| formula | symmetry | method | remark | ΔHf [eV atom⁻¹] |
|---|---|---|---|---|
| In3PAsSb | P3m1 | HSE | doubtful: it includes the strain energy of another functional's geometry | -0.26 |
| Ta3W6Ti2Nb | Immm | rVV10 | doubtful: it includes the strain energy of another functional's geometry | -0.01 |
| MoZnB4 | Immm | LDA | doubtful: it includes the strain energy of another functional's geometry | -0.02 |
| Mg3Pd6AgAu2 | C2/m | PET-OMAD-S (machine-learned potential) | - | -0.51 |